tetragonal WSi2 (space group I4/mmm) | r2SCAN | Im ε_inter at ħω = 3 eV: 25 | Im ε_inter at ħω = 5 eV: 24
La3Ni2B2N3 (space group I4/mmm) | r2SCAN | Im ε_inter at ħω = 0.5 eV: 24 | Im ε_inter at ħω = 0.75 eV: 5.5 | Im ε_inter at ħω = 1 eV: 1.8 | Im ε_inter at ħω = 1.25 eV: 1.2 | Im ε_inter at ħω = 1.5 eV: 4.2 | Im ε_inter at ħω = 2 eV: 6.4
SrCaZn2 (space group Pmc21) | r2SCAN | Im ε_inter at ħω = 3 eV: 3.0 | Im ε_inter at ħω = 5 eV: 3.7
WIr2Pt4 (space group C2/m) | r2SCAN | Im ε_inter at ħω = 3 eV: 23 | Im ε_inter at ħω = 5 eV: 7.4
LaAu4Zn6 (space group P-6m2) | r2SCAN | Im ε_inter at ħω = 0.5 eV: 104 | Im ε_inter at ħω = 0.75 eV: 63 | Im ε_inter at ħω = 1 eV: 45 | Im ε_inter at ħω = 1.25 eV: 40 | Im ε_inter at ħω = 1.5 eV: 27 | Im ε_inter at ħω = 2 eV: 14
BaPdCuAl5 (space group Imm2) | r2SCAN | Im ε_inter at ħω = 0.5 eV: 34 | Im ε_inter at ħω = 0.75 eV: 34 | Im ε_inter at ħω = 1 eV: 23 | Im ε_inter at ħω = 1.25 eV: 28 | Im ε_inter at ħω = 1.5 eV: 22 | Im ε_inter at ħω = 2 eV: 26
LaCrGe3 (space group P63/mmc) | r2SCAN | Im ε_inter at ħω = 0.5 eV: 36 | Im ε_inter at ħω = 0.75 eV: 26 | Im ε_inter at ħω = 1 eV: 21 | Im ε_inter at ħω = 1.25 eV: 23 | Im ε_inter at ħω = 1.5 eV: 25 | Im ε_inter at ħω = 2 eV: 28
Sc6As2PSe3 (space group C2/m) | r2SCAN | Im ε_inter at ħω = 3 eV: 7.9 | Im ε_inter at ħω = 5 eV: 9.8